Calculated properties

Crystal & Case & Theory & Remark & Bader charge of the reacting Ru atom at the transition state [e] & Bader charge of the reacting C atom at the transition state [e] & Bader charge of the reacting H atom at the transition state [e] \\
\hline
clean (0001) facet of Ru & reaction Ru(tmm)(CO)3 → C7H5O3Ru* + H* (by C-H scission; Ru(tmm)(CO)3 = tricarbonyl(trimethylenemethane)ruthenium) at a full inhibitor layer of pivalic acid (bound by tBuCOOH → C5H9O2* + ½ H2; 3.8 per nm²), supercell area of 1.57 nm² & r2SCAN+rVV10 & the inhibitors move aside, over an unknown barrier & 0.12 & -0.38 & -0.02 \\